{"formula": "Si3H8* → SiH3SiHSiH3* + H* step on Si-terminated t-MoSi2(112) at a N(CH3)2 precoverage of 4.0 nm⁻²", "case": "slab area 1.24 × 10⁻¹⁴ cm² per cell", "xc": "harmonic transition-state theory on r2SCAN+rVV10//rev-vdW-DF2", "remark": "the same calculation in rev-vdW-DF2 missed its lab check on clean surfaces' barriers", "log10 of the forward rate constant in s⁻¹ (200 °C)": -0.1, "log10 of the forward rate constant in s⁻¹ (300 °C)": 1.9, "log10 of the forward rate constant in s⁻¹ (400 °C)": 3.3, "log10 of the backward rate constant in s⁻¹ (300 °C, per site at unit coverages)": 2.8, "log10 of the reaction probability per collision from the gas (300 °C, if the layer doesn't block it)": -11.1}
{"formula": "the reaction Hf(CH3O)* → Hf* + CH3O* on Hf/N-terminated HfN(100)", "xc": "harmonic transition-state theory on rev-vdW-DF2", "remark": "this method missed its lab check on barriers", "log10 of the forward rate constant in s⁻¹ (200 °C)": -1.7, "log10 of the forward rate constant in s⁻¹ (300 °C)": 0.8, "log10 of the forward rate constant in s⁻¹ (400 °C)": 2.5, "log10 of the backward rate constant in s⁻¹ (300 °C, per site at unit coverages)": 6.9}
{"formula": "the reaction CHCO* → CHC* + O* on Ir(100)", "xc": "harmonic transition-state theory on rev-vdW-DF2", "remark": "this method missed its lab check on barriers", "log10 of the forward rate constant in s⁻¹ (200 °C)": -3.9, "log10 of the forward rate constant in s⁻¹ (300 °C)": -1.0, "log10 of the forward rate constant in s⁻¹ (400 °C)": 1.0, "log10 of the backward rate constant in s⁻¹ (300 °C, per site at unit coverages)": -1.0}
{"formula": "the reaction SiHCl3* → SiCl3* + H* on Si-terminated tetragonal WSi2(112) precovered with 8.0 Cl per nm²", "case": "1.24 nm² cell", "xc": "harmonic transition-state theory on rev-vdW-DF2", "remark": "this method missed its lab check on clean surfaces' barriers; the surface itself rearranges; the layer rearranges into a lower form than its reference; counts from the reactant's rearranged layer; the top may be too high, as its layer is in a higher form than the reactant's; may include a further rebuilding of the surface; may be too fast, as any rise to the separated fragments isn't counted", "log10 of the forward rate constant in s⁻¹ (200 °C)": -18.5, "log10 of the forward rate constant in s⁻¹ (300 °C)": -13.2, "log10 of the forward rate constant in s⁻¹ (400 °C)": -9.5}
{"formula": "reaction Co(tmeda)Cl2* → Co(tmeda)Cl* + Cl* on Si-terminated CoSi2(111) precovered with 6.1 Co per nm²", "case": "1.49 nm² cell, tmeda: tetramethylethylenediamine", "xc": "harmonic transition-state theory on rev-vdW-DF2", "remark": "this method missed its lab check on clean surfaces' barriers; an adsorbed state may be short-lived; the saddle has no imaginary mode on a rigid slab; may be too fast, as any rise to the separated fragments isn't counted", "log10 of the forward rate constant in s⁻¹ (200 °C)": 12.3, "log10 of the forward rate constant in s⁻¹ (300 °C)": 12.3, "log10 of the forward rate constant in s⁻¹ (400 °C)": 12.4}
{"formula": "decomposition of surface-bound CH3N(C)CHCH(O)N(CH3)CH3 to surface-bound CH3N(C)CHCH(O)N(CH2)CH3 and hydrogen adatom on Co(0001)", "xc": "harmonic transition-state theory on optB88-vdW//rev-vdW-DF2", "remark": "the same calculation in rev-vdW-DF2 missed its lab check on barriers", "log10 of the forward rate constant in s⁻¹ (200 °C)": 3.0, "log10 of the forward rate constant in s⁻¹ (300 °C)": 4.8, "log10 of the forward rate constant in s⁻¹ (400 °C)": 6.0, "log10 of the backward rate constant in s⁻¹ (300 °C, per site at unit coverages)": 5.1}
{"formula": "cleavage of Si3H8* into SiH3SiH2SiH2* + H* on a NbSi2(10-12) slab terminated by Si and pre-covered by 3.9 N(CH3)2 per nm²", "case": "slab area 1.53 × 10⁻¹⁴ cm² per cell", "xc": "harmonic transition-state theory on r2SCAN+rVV10//rev-vdW-DF2", "remark": "the same calculation in rev-vdW-DF2 missed its lab check on clean surfaces' barriers; an adsorbed state may be short-lived; it may split as it lands; the surface itself rearranges; the layer rearranges into a higher form than its reference, and a lower one may exist", "log10 of the forward rate constant in s⁻¹ (200 °C)": 11.8, "log10 of the forward rate constant in s⁻¹ (300 °C)": 11.4, "log10 of the forward rate constant in s⁻¹ (400 °C)": 11.1}
{"formula": "dissociation of adsorbed CH3OH into CH3O* and H* on Rh(211) bearing 1.7 hexafluoroacetylacetonate per nm²", "case": "1.78 nm² cell, hfac: hexafluoroacetylacetonate", "xc": "harmonic transition-state theory on r2SCAN+rVV10//rev-vdW-DF2", "remark": "the same calculation in rev-vdW-DF2 missed its lab check on clean surfaces' barriers; the layer has a lower arrangement that the search missed; the search may have missed a lower arrangement of the layer; the slab's lower magnetic state isn't used", "log10 of the forward rate constant in s⁻¹ (200 °C)": 3.4, "log10 of the forward rate constant in s⁻¹ (300 °C)": 5.1, "log10 of the forward rate constant in s⁻¹ (400 °C)": 6.3, "log10 of the backward rate constant in s⁻¹ (300 °C, per site at unit coverages)": 2.4}
{"formula": "reaction Ru(Me-amd)2(CO)2* → Ru(Me-amd)(CO)2* + Me-amd* on Ru(10-15) precovered with 10.6 B per nm²", "case": "1.69 nm² cell, Me-amd: N,N'-dimethylacetamidinate", "xc": "harmonic transition-state theory on r2SCAN+rVV10//rev-vdW-DF2", "remark": "the same calculation in rev-vdW-DF2 missed its lab check on clean surfaces' barriers; the surface itself rearranges; a bond is so stretched that an adsorbate may be little more than its pieces; the search may have missed a lower arrangement of the layer; only an estimate, as no saddle converged; may be too fast, as any rise to the separated fragments isn't counted", "log10 of the forward rate constant in s⁻¹ (200 °C)": 9.6, "log10 of the forward rate constant in s⁻¹ (300 °C)": 10.1, "log10 of the forward rate constant in s⁻¹ (400 °C)": 10.4}
{"formula": "CH3CH2OH* dissociation to CH3CH2O* and H* on the PhEt-covered Mo(110) surface (1.7 PhEt/nm²)", "case": "1.75 nm² cell, PhEt: ethylbenzene", "xc": "harmonic transition-state theory on r2SCAN+rVV10//rev-vdW-DF2", "remark": "the same calculation in rev-vdW-DF2 missed its lab check on clean surfaces' barriers; the search may have missed a lower arrangement of the layer", "log10 of the forward rate constant in s⁻¹ (200 °C)": 12.6, "log10 of the forward rate constant in s⁻¹ (300 °C)": 12.5, "log10 of the forward rate constant in s⁻¹ (400 °C)": 12.5, "log10 of the backward rate constant in s⁻¹ (300 °C, per site at unit coverages)": -2.7}
{"formula": "the reaction Ti(CH3)Cl3* → Ti(CH3)Cl2* + Cl* on Si/Ti-terminated C54-TiSi2(131) (axes a < b < c)", "xc": "harmonic transition-state theory on r2SCAN+rVV10//rev-vdW-DF2", "remark": "the same calculation in rev-vdW-DF2 missed its lab check on barriers; the barrier may be too low, as DFT didn't follow the whole path; it probably has a faster way to split", "log10 of the forward rate constant in s⁻¹ (200 °C)": 11.6, "log10 of the forward rate constant in s⁻¹ (300 °C)": 11.8, "log10 of the forward rate constant in s⁻¹ (400 °C)": 12.0, "log10 of the backward rate constant in s⁻¹ (300 °C, per site at unit coverages)": 1.4, "log10 of the reaction probability per collision from the gas (300 °C)": 0.0}
{"formula": "*RuCl2(CO)3 + *AlH2 → *RuCl(CO)3 + *AlH2Cl on the mixed Al/Ru-terminated RuAl(110) surface", "xc": "harmonic transition-state theory on optB88-vdW//rev-vdW-DF2", "remark": "the same calculation in rev-vdW-DF2 missed its lab check on barriers", "log10 of the forward rate constant in s⁻¹ (200 °C, per site at unit coverages)": 5.4, "log10 of the forward rate constant in s⁻¹ (300 °C, per site at unit coverages)": 6.8, "log10 of the forward rate constant in s⁻¹ (400 °C, per site at unit coverages)": 7.8, "log10 of the backward rate constant in s⁻¹ (300 °C, per site at unit coverages)": -5.8}